Calculated properties

monoclinic Ga2O3, hydrogen-oxygen pair (H_{i}–O_{i}), net magnetization 1 μB (q = 0), 0 μB (q = -1), metastable geometry for q = 0 / HISS (remark: one charge is never the lowest (negative U); such values missed their lab check) / E(q = 0, Req of q = -1) − E(q = 0, Req of q = 0): 1.77 eV / Huang-Rhys parameter for charge state 0, from the relaxed geometry of charge state -1: 63 / effective mode energy in charge state 0, one-dimensional 0/-1 configuration coordinate: 25 meV / E(q = -1, Req of q = 0) − E(q = -1, Req of q = -1): 2.63 eV / Huang-Rhys parameter for charge state -1, from the relaxed geometry of charge state 0: 65 / effective mode energy in charge state -1, one-dimensional 0/-1 configuration coordinate: 38 meV
4H-SiC in P63mc, P on C's site next to interstitial C, on the quasi-cubic site of C, net spin 1 μB at charge +2 and 0 μB at charge +1, in a metastable form at charge +1 / HISS (remark: the pair isn't bound at some charges; such values missed their lab check) / E(q = +2, Req of q = +1) − E(q = +2, Req of q = +2): 0.59 eV / Huang-Rhys parameter for charge state +2, from the relaxed geometry of charge state +1: 12 / effective mode energy in charge state +2, one-dimensional +2/+1 configuration coordinate: 46 meV / E(q = +1, Req of q = +2) − E(q = +1, Req of q = +1): 0.49 eV / Huang-Rhys parameter for charge state +1, from the relaxed geometry of charge state +2: 9.2 / effective mode energy in charge state +1, one-dimensional +2/+1 configuration coordinate: 47 meV
baddeleyite-type HfO2, carbon-silicon pair (C_{O}–Si_{Hf}), 4-fold Hf-coordinated O site, mean distance 2.20 Å, total magnetic moment 0 μB for q = 0 and 1 μB for q = -1 / HISS (remark: it has rearranged away from the named sites; one charge is never the lowest (negative U); a lower electronic state was found; from an extrapolated curve; such values missed their lab check) / E(q = -1, Req of q = 0) − E(q = -1, Req of q = -1): 3.17 eV
AlN, calcium-vacancy pair (Ca_{Al}–V_{Al}), total magnetic moment 0 μB for q = 0 and 1 μB for q = -1 / DD-r²SCAN (remark: a lower electronic state was found; such values missed their lab check) / E(q = 0, Req of q = -1) − E(q = 0, Req of q = 0): 1.18 eV / Huang-Rhys parameter for charge state 0, from the relaxed geometry of charge state -1: 17 / effective mode energy in charge state 0, one-dimensional 0/-1 configuration coordinate: 62 meV / E(q = -1, Req of q = 0) − E(q = -1, Req of q = -1): 1.20 eV / Huang-Rhys parameter for charge state -1, from the relaxed geometry of charge state 0: 19 / effective mode energy in charge state -1, one-dimensional 0/-1 configuration coordinate: 58 meV
low quartz (SiO2), carbon-copper pair (C_{O}–Cu_{i}), net magnetization 1 μB (q = 0), 0 μB (q = -1), metastable geometry for q = -1 / DD-r²SCAN (remark: such values missed their lab check) / E(q = 0, Req of q = -1) − E(q = 0, Req of q = 0): 1.09 eV / Huang-Rhys parameter for charge state 0, from the relaxed geometry of charge state -1: 22 / effective mode energy in charge state 0, one-dimensional 0/-1 configuration coordinate: 39 meV / E(q = -1, Req of q = 0) − E(q = -1, Req of q = -1): 1.05 eV / Huang-Rhys parameter for charge state -1, from the relaxed geometry of charge state 0: 22 / effective mode energy in charge state -1, one-dimensional 0/-1 configuration coordinate: 38 meV
α-Al2O3 in R-3c, no. 167, aluminum-site cobalt, total magnetic moment 1 μB for q = +1 and 0 μB for q = 0 / DD-r²SCAN (remark: a lower electronic state was found; such values missed their lab check) / E(q = +1, Req of q = 0) − E(q = +1, Req of q = +1): 0.91 eV / Huang-Rhys parameter for charge state +1, from the relaxed geometry of charge state 0: 10 / effective mode energy in charge state +1, one-dimensional +1/0 configuration coordinate: 82 meV / E(q = 0, Req of q = +1) − E(q = 0, Req of q = 0): 0.96 eV / Huang-Rhys parameter for charge state 0, from the relaxed geometry of charge state +1: 10 / effective mode energy in charge state 0, one-dimensional +1/0 configuration coordinate: 85 meV
beta-Si3N4 in P6_3/m, no. 176, carbon-vacancy pair (C_{N}–V_{N}), N sites: CN = 3 to Si, d_avg = 1.73 Å, and CN = 3 to Si, d_avg = 1.74 Å, M = 1 μB (q = +1), 0 μB (q = 0), metastable at q = +1 / r2SCAN (remark: one charge is never the lowest (negative U); from an extrapolated curve; such values missed their lab check) / E(q = +1, Req of q = 0) − E(q = +1, Req of q = +1): 0.78 eV / Huang-Rhys parameter for charge state +1, from the relaxed geometry of charge state 0: 23